LiLa2FeO6 (space group R-3), Ir substituting for Fe, 1 in 4 by mBEEF (remark: not the ground state) => net spin moment of the cell 11 μB, largest spin moment on one atom 2.398 μB
TaVO5 (space group Pnma), Re substituting for Ta, 1 in 4 by r²SCAN => net spin moment of the cell 2 μB
YHBr2 (space group R3m), neutral H interstitial (H(i)), calculated in a cell of 28 atoms by r²SCAN+D3(BJ) => net spin moment of the cell 1 μB, largest spin moment on one atom 0.064 μB
CaV2O5 (space group Pmmn), Se substituting for V, 1 in 8 by r²SCAN => net spin moment of the cell 1.003 μB, largest spin moment on one atom 1.019 μB
2H-molybdenum ditelluride, La dopant on a Mo site (LaMo), substitution level 1/8 by PBEsol+SOC (remark: doubtful: the moment doesn't fit the electron count, so bands are partly filled on this k-mesh) => net spin moment of the cell 2.273 μB, largest spin moment on one atom 0.362 μB, largest orbital moment on one atom, in size 0.047 μB
Cr2TiO4 (space group C2/c), neutral Ti on the Cr site (TiCr), calculated in a cell of 28 atoms by r²SCAN+rVV10 (remark: doubtful: it relaxed to a cell whose proportions differ from the given one's by over 8%) => net spin moment of the cell 2.023 μB, largest spin moment on one atom 3.126 μB
NaLa2IrO6 (space group P21/c), neutral Li interstitial, 40-atom cell by vdW-DF2 => net spin moment of the cell 7 μB, largest spin moment on one atom 1.028 μB
Rb2LiLuCl6 (space group Fm-3m), Se dopant on a Cl site (SeCl), dopant: Se, 8.33% by PBEsol+SOC => net spin moment of the cell 0.995 μB, largest spin moment on one atom 0.466 μB, largest orbital moment on one atom, in size 0.262 μB
Ga3Al3N5P (space group Pm), neutral missing Ga atom (VGa) (site 2 of 3), calculated in a cell of 24 atoms by optB86b-vdW => net spin moment of the cell 0.983 μB, largest spin moment on one atom 0.340 μB
La2NiZnO6 (space group C2/m), neutral La vacancy, 40-atom cell by r²SCAN (remark: doubtful) => net spin moment of the cell 3 μB
SrY2O4 (space group Cmcm), Na substituting for Sr, 10% Na by r²SCAN+D3(BJ) => net spin moment of the cell 1 μB, largest spin moment on one atom 0.056 μB
Al3P2Sb (space group Imm2), neutral missing P atom (VP), calculated in a cell of 54 atoms by AM05 (remark: doubtful) => net spin moment of the cell 0.198 μB, largest spin moment on one atom 0.014 μB
Rb2NbSeCl5 (space group I4mm), neutral Nb vacancy, 36-atom cell by r²SCAN => net spin moment of the cell 0.999 μB, largest spin moment on one atom 0.374 μB
CsCl-type PdIn, Cr dopant on a Pd site (CrPd), substitution level 1/16 by AM05 (remark: doubtful) => net spin moment of the cell 3.506 μB
Na2SrO2 (space group P-3m1), neutral Sr vacancy, 45-atom cell by LAK => net spin moment of the cell 2 μB, largest spin moment on one atom 0.232 μB
InSnI3 (space group Cmcm), Se dopant on an I site (SeI) (site 2 of 2), substitution level 1/18 by DFT-LDA => net spin moment of the cell 0.994 μB, largest spin moment on one atom 0.230 μB
Fe2MnSnN (space group P4/mmm), Ga dopant on a Sn site (GaSn), dopant: Ga, 12.5% by HSE (remark: doubtful) => net spin moment of the cell 37.41 μB, largest spin moment on one atom 3.379 μB
rutile germanium dioxide (space group P42/mnm), Ru dopant on a Ge site (RuGe), substitution level 1/8 by r²SCAN+D3(BJ) => net spin moment of the cell 2 μB, largest spin moment on one atom 1.241 μB
Y2MnAuC (space group P4/mmm), B dopant on a C site (BC), substitution level 1/6 by HSE => net spin moment of the cell 0.001 μB, largest spin moment on one atom 3.524 μB
KAg2VO4 (space group I-42m), neutral vanadium on the Ag site, calculated in a cell of 32 atoms by r²SCAN => net spin moment of the cell 3.926 μB
cubic indium nitride, Na dopant on an In site (NaIn), substitution level 1/16 by DFT-LDA => net spin moment of the cell 0.000 μB, largest spin moment on one atom 0.000 μB
beta-zinc molybdate, Ti dopant on a Zn site (TiZn), substitution level 1/4 by r²SCAN+D3(BJ)-ATM => net spin moment of the cell 2 μB, largest spin moment on one atom 0.481 μB
BaHfN2 (space group P4/nmm), Ta dopant on a Hf site (TaHf), substitution level 1/8 by r²SCAN+rVV10 (remark: doubtful) => net spin moment of the cell 0.407 μB, largest spin moment on one atom 0.050 μB
ZnIn6GeN8 (space group Pm), neutral missing In atom (VIn) (site 6 of 6), calculated in a cell of 32 atoms by r²SCAN => net spin moment of the cell 3 μB, largest spin moment on one atom 0.656 μB
rocksalt tin selenide (space group Fm-3m), Mo dopant on a Sn site (MoSn), substitution level 1/16 by r²SCAN (remark: doubtful: the moment doesn't fit the electron count, so bands are partly filled on this k-mesh) => net spin moment of the cell 3.751 μB, largest spin moment on one atom 2.768 μB
CdHg2S3 (space group I-4m2), neutral missing Cd atom (VCd), calculated in a cell of 30 atoms by r²SCAN+D4 (remark: doubtful: the moment doesn't fit the electron count, so bands are partly filled on this k-mesh) => net spin moment of the cell 0.790 μB, largest spin moment on one atom 0.061 μB
ilmenite cadmium metastannate (space group R-3), Ag dopant on a Sn site (AgSn), dopant: Ag, 12.5% by MVS => net spin moment of the cell 0.999 μB, largest spin moment on one atom 0.349 μB
RaAlO6I (space group P312), neutral I interstitial, 27-atom cell by r²SCAN (remark: doubtful: the cell's symmetry or starting geometry may have kept it from a lower structure) => net spin moment of the cell 1 μB, largest spin moment on one atom 0.504 μB
Ruddlesden-Popper Ba2SnO4 (space group I4/mmm), As substituting for O (next to 1 Sn), 1 in 20 by PBEsol+SOC => net spin moment of the cell 0.996 μB, largest spin moment on one atom 0.321 μB, largest orbital moment on one atom, in size 0.220 μB
lithium orthotantalate (space group P2/c), N dopant on an O site (NO) (5-fold site), substitution level 1/16 by OFR2 (remark: doubtful) => net spin moment of the cell 1 μB
Ga2Al2P3As (space group P1), neutral Ga-on-P antisite (site 6 of 6), 32-atom cell by DFT-LDA (remark: doubtful: the moment doesn't fit the electron count, so bands are partly filled on this k-mesh) => net spin moment of the cell 0.938 μB, largest spin moment on one atom 0.249 μB
Cs6OTe2 (space group Fm-3m), As dopant on a Te site (AsTe), dopant: As, 12.5% by r²SCAN => net spin moment of the cell 1 μB, largest spin moment on one atom 0.807 μB